First-principles data

Within r2SCAN, the point defect V_{Ba}^{0} in C15 Laves phase Pd2Ba [Fd-3m, No. 227] (at the Ba-rich extreme) is found to have an E_form of 1.16 eV.